Calculated properties

Si4GeC3 in P-43m, No. 215, Al-on-Si substitution (Al(Si)), 12.5% Al-doped / PBE / lattice parameter a: 4.704 Å / mean distance between the dopant and its 4 nearest neighbours: 2.129 Å / relative variation of the volume per atom: 1.139 %
Ga4As3N in P-43m / PBEsol / lattice parameter a: 5.371 Å
Ca2SiCO6 in R32, No. 155, Mg-on-Ca substitution (Mg(Ca)), 1 out of 8 / r2SCAN / lattice parameter a: 5.177 Å / lattice parameter c: 16.47 Å / mean distance between the dopant and its 6 nearest neighbours: 2.168 Å / relative variation of the volume per atom: -3.156 %
zinc-blende beryllium selenide, Sb-on-Se substitution (Sb(Se)), 1 out of 27 / PBEsol / lattice parameter a: 5.153 Å / mean distance between the dopant and its 4 nearest neighbours: 2.374 Å / relative variation of the volume per atom: 1.071 %
LiIn3 in Pm-3m, No. 221, Ga-on-In substitution (Ga(In)), 1 out of 24 / r2SCAN / lattice parameter a: 4.494 Å / mean distance between the dopant and its 12 nearest neighbours: 3.125 Å / relative variation of the volume per atom: -1.173 %
HfSiO4 in F-43m, Al substituting for Si, 1 in 4 / PBEsol / lattice parameter a: 8.319 Å / mean distance between the dopant and its 4 nearest neighbours: 1.753 Å / relative variation of the volume per atom: 2.658 %
NbGa3 in Fmmm, No. 69 / PBE / lattice parameter a: 5.408 Å / b lattice parameter: 5.409 Å / lattice parameter c: 8.797 Å / D_calc: 7.797 g/cm3 / mean nearest-neighbour distance: 2.704 Å / mean separation ⟨d⟩ between gallium and its 12 closest neighbors: 2.844 Å
WMoSe2Te2 in P3m1, No. 156, Sb-on-Te substitution (Sb(Te)) (site 2 of 4), 8.33% Sb-doped / rev-vdW-DF2 / lattice parameter a: 3.414 Å / lattice parameter c: 27.05 Å / mean distance between the dopant and its 3 nearest neighbours: 2.785 Å / relative variation of the volume per atom: -0.670 %
NaScO2 in R-3m, No. 166, Hf-on-Sc substitution (Hf(Sc)), 7.69% Hf doping, +4.5% biaxial strain in the (0001) plane / PBEsol / lattice parameter a: 3.292 Å / lattice parameter c: 15.93 Å / mean distance between the dopant and its 6 nearest neighbours: 2.132 Å / relative variation of the volume per atom: 0.231 %
K2CaC2O6 in R-3m, Sr substituting for K, 25% Sr / r2SCAN / lattice parameter a: 5.354 Å / lattice parameter c: 17.55 Å / mean distance between the dopant and its 9 nearest neighbours: 2.736 Å / relative variation of the volume per atom: -3.835 %
NbMoS3Se in P3m1, Cl substituting for S (site 2 of 6), 5.56% Cl / r2SCAN+D3(BJ) / lattice parameter a: 3.288 Å / lattice parameter c: 24.58 Å / mean distance between the dopant and its 3 nearest neighbours: 2.508 Å / relative variation of the volume per atom: -0.222 %
Fe3Co5 in Pmm2, No. 25, Ru-on-Fe substitution (Ru(Fe)) (site 3 of 3), 8.33% Ru-doped / PBE / lattice parameter a: 2.840 Å / b lattice parameter: 4.011 Å / lattice parameter c: 8.034 Å / mean distance between the dopant and its 8 nearest neighbours: 2.507 Å / relative variation of the volume per atom: 0.932 %
Hf2CN in P-1, No. 2, Ta-on-Hf substitution (Ta(Hf)) (next to 2 C and 4 N), 1 out of 16 / r2SCAN / lattice parameter a: 3.239 Å / b lattice parameter: 5.597 Å / lattice parameter c: 5.602 Å / mean distance between the dopant and its 6 nearest neighbours: 2.264 Å / relative variation of the volume per atom: -0.689 %
GeSi3O8 in Cmmm, Ag substituting for Si (site 1 of 2), 1 in 6 / r2SCAN / lattice parameter a: 6.108 Å / b lattice parameter: 6.082 Å / lattice parameter c: 5.587 Å / mean distance between the dopant and its 6 nearest neighbours: 2.000 Å / relative variation of the volume per atom: 5.887 %
stannite Cu2HgGeS4 in I-42m, Zn substituting for Hg, 1 in 4 / r2SCAN / lattice parameter a: 5.448 Å / lattice parameter c: 10.54 Å / mean distance between the dopant and its 4 nearest neighbours: 2.394 Å / relative variation of the volume per atom: -1.758 %
CoSO in P3m1 / rev-vdW-DF2 / lattice parameter a: 3.022 Å / D_calc: 4.984 g/cm3 / mean nearest-neighbour distance: 2.032 Å / mean spacing of neighbouring layers: 4.507 Å
mercury indium selenide (HgIn2Se4) in I-4, No. 82 / PBEsol / lattice parameter a: 5.846 Å / lattice parameter c: 11.53 Å; vs expt.: a = 5.752 Å (tetragonal)
Ta3TiC4 in Pm-3m, No. 221, B-on-C substitution (B(C)) (next to 6 Ta), 1 out of 16 / r2SCAN / lattice parameter a: 4.441 Å / mean distance between the dopant and its 6 nearest neighbours: 2.223 Å / relative variation of the volume per atom: 0.570 %
Ti4Ni4GeSi3 in Pm, No. 6, Ag-on-Ni substitution (Ag(Ni)) (site 1 of 4), 25% Ag-doped / PBEsol / lattice parameter a: 6.195 Å / b lattice parameter: 3.694 Å / lattice parameter c: 7.146 Å / mean distance between the dopant and its 12 nearest neighbours: 2.724 Å / relative variation of the volume per atom: 4.964 %
WGeSi in I4mm, In substituting for Si, 20% In / r2SCAN / lattice parameter a: 3.304 Å / lattice parameter c: 8.154 Å / mean distance between the dopant and its 10 nearest neighbours: 2.772 Å / relative variation of the volume per atom: 4.270 %
IrPt in Pmmn, No. 59, Co-on-Pt substitution (Co(Pt)), 1 out of 16 / PBEsol / lattice parameter a: 2.738 Å / b lattice parameter: 3.850 Å / lattice parameter c: 5.470 Å / mean distance between the dopant and its 12 nearest neighbours: 2.704 Å / relative variation of the volume per atom: -0.845 %
HfMoSi in Pnma, No. 62 / PBEsol / lattice parameter a: 6.903 Å / b lattice parameter: 3.456 Å / lattice parameter c: 8.134 Å / D_calc: 10.36 g/cm3 / mean nearest-neighbour distance: 2.566 Å / shortest interatomic distance: 2.493 Å
MoSiC2 in R3m, No. 160, Al-on-Si substitution (Al(Si)), 1 out of 7 / PBEsol / lattice parameter a: 3.124 Å / lattice parameter c: 16.48 Å / mean distance between the dopant and its 4 nearest neighbours: 2.024 Å / relative variation of the volume per atom: 1.044 %
BAlP2 in P-4m2 / PBEsol / lattice parameter a: 3.469 Å / lattice parameter c: 5.213 Å